Simulation summary

According to the study of adsorption in HSE06 (starting from r²SCAN's structures), the AuNb2Ta (001) surface (Cmmm, No. 65) has a H adsorption energy (HSE06) of -0.72 eV, a HSE06 adsorption energy of CH3 of 1.25 eV and a ΔE_ads(H) − ΔE_ads(CH3) (HSE06) of -1.97 eV. At the DFT (r2SCAN) level, srilankite Ti2ZrO6 shows an electron self-trapping energy of 0.46 eV, a self-trapped electron level depth of 1.16 eV and a self-trapping energy of a metal- or metalloid-centered electron polaron of 0.46 eV. According to DFT (r2SCAN), the NiDyGe2 (110) surface (Cmcm, No. 63) (without spin polarization) has a WF of 3.5 eV. According to r²SCAN+rVV10, VMnTe3 (P21/m, No. 11) has a maximum local magnetic moment of 4.01 Bohr magnetons, a μ_0M_s of 0.55 T, a magnitude of the spin polarisation of the Fermi-level density of states of 93 % and a ferromagnetic stabilization energy relative to the lowest competing magnetic order of 34 meV per magnetic atom. At the DFT (r2SCAN) level, the RhNbSi (012) surface (Pnma, No. 62) shows a WF of 4.3 eV. According to DFT (r2SCAN), the B27-TiB (201) surface has a surface energy of 3.3 J m-2. According to r²SCAN+U, FeK2F5 (Pnma, No. 62) has an E_f of -2.9 eV/atom. According to a search for surface states (r²SCAN), GaY3O6 (Cmc21, No. 36) has a calculated extension of empty surface states into the gap from the conduction band edge of 0.37 eV, a calculated energy by which filled surface states extend into the bandgap of 0.03 eV and a calculated energy range of the band gap covered by surface states of 0.40 eV. According to DFT (r2SCAN), WZnO4 (C2/m, No. 12) has a calculated Eg (direct) of 4.49 eV. At the r²SCAN+U level, NdCu3Fe4O12 (Im-3) shows a modulus of rigidity of 103 GPa and a Young's modulus of 266 GPa. At the DFT (r2SCAN) level, Ba3Ge2B6O16 (P-1, No. 2) shows a modulus of rigidity of 43 GPa and a Young's modulus of 111 GPa. According to DFT (r2SCAN), Zr3Sb (I-4, No. 82) has a volumetric mass density of 7.08 g/cm³, a formation energy with respect to competing phases of -18 meV per atom, a cohesive energy of the solid of 5.48 eV/atom and a DOS at the Fermi level of 0.60 per eV per atom. At the hybrid DFT (HSE06) level, In7ScAg16B8S32 (I-4, No. 82) shows an E_f of -0.5 eV/atom. At the DFT (r2SCAN) level, the TcAl6Lu17O36 (1-10) surface (P1, No. 1) (remark: may be polar) shows a surface energy of 1.6 J m-2. According to rev-vdW-DF2, YInSe3 (R3m) has a volume per atom of 29 Å3/atom. At the DFT (r2SCAN) level, beta-ErLiO2 (remark: 4f moments left out) shows a magnetic moment of 0.0 μ_B/atom.